Computed values

initially bare α-Al2O3(0001), after adsorbing 7.3 HF per nm², 1.37 nm² cell by r2SCAN+rVV10 (remark: a rebuilt layer, which a real surface needn't reach) => Q_Bader (mean) of added F bound to 1 Al -0.88 e, mean F-Al bond distance for added F coordinated to 1 Al 1.692 angstrom
the reaction Ta(CH3O)2* → Ta(CH3O)* + CH3O* on Si-terminated TaSi2(10-12) by harmonic transition-state theory on rev-vdW-DF2 (remark: this method missed its lab check on barriers) => log10(kf/s⁻¹) at 200 °C 11.3, log10(kf/s⁻¹) at 300 °C 11.6, log10(kf/s⁻¹) at 400 °C 11.8, log10 of the reverse rate coefficient in s⁻¹ per surface site at 300 °C, for unit coverages of the reacting species 10.1
Al in place of Ta in a stack of (001) monoclinic HfO2 between (001) TaC electrodes, topmost electrode plane facing the oxide at interface 1, 5 C + 1 O ligands, Ns = 7.5×10¹³ cm⁻² by LAK (remark: one site in one model; includes another atom's leaving its site) => qB(Al), the net Bader charge 2.40 e
reaction Ti(N(CH3)2)4* → Ti(N(CH3)2)3* + N(CH3)2* on Al-terminated γ-TiAl(110) by harmonic transition-state theory on RPBE//rev-vdW-DF2 => log10 of the reverse rate coefficient in s⁻¹ per surface site at 300 °C, for unit coverages of the reacting species -0.5, log10 of the reaction probability per incident gas molecule at 300 °C -17.8